DFT results

YScN₂ [P4/mmm], ε_[110] = -0.8%, uniaxial / DFT-PBE / lowest zone-center optical phonon frequency (negative if imaginary) -174.2 cm-1
cubic BaZrO₃ / DFT-r2SCAN / lowest zone-center optical phonon frequency (negative if imaginary) 104.5 cm-1
ordered Sn₀.₅Ge₀.₁Si₀.₄ [R3m] / DFT-PBEsol / lowest zone-center optical phonon frequency (negative if imaginary) 27.06 cm-1
BaPbHf₂O₆ [Cm] / DFT-PBEsol (remark: doubtful: it relaxed to a cell whose proportions differ from the given one's by over 8%) / lowest zone-center optical phonon frequency (negative if imaginary) -30.03 cm-1
Pb₂BiTaO₆ [P4/mmm] / DFT-PBEsol / lowest zone-center optical phonon frequency (negative if imaginary) -212.3 cm-1
Fe₃Co₂Ni [P4/mmm] / PET-OMat-S (machine-learned potential) / lowest zone-center optical phonon frequency (negative if imaginary) 119.1 cm-1
TiSnS₄ [P2/m], in the HfSnS₄ lattice / r²SCAN+rVV10 / lowest zone-center optical phonon frequency (negative if imaginary) -109.0 cm-1
cubic perovskite SnTiO₃ / MACE-MPA-0 (machine-learned potential) / lowest zone-center optical phonon frequency (negative if imaginary) -196.0 cm-1
LuGaO₃ [P6₃/mmc], ε_[1-100] = -1.2%, uniaxial / DFT-PBEsol / lowest zone-center optical phonon frequency (negative if imaginary) 72.67 cm-1
LuRe6Sn6 [P6/mmm] / PET-OMAD-S (machine-learned potential) / lowest zone-center optical phonon frequency (negative if imaginary) -41.23 cm-1
K4SbTaO6 [P3] / SevenNet-l3i5+D3(BJ) (machine-learned potential) / lowest zone-center optical phonon frequency (negative if imaginary) 67.60 cm-1
MoO₃-II, ε_[010] = +0.8%, uniaxial / r²SCAN+rVV10 / lowest zone-center optical phonon frequency (negative if imaginary) 100.3 cm-1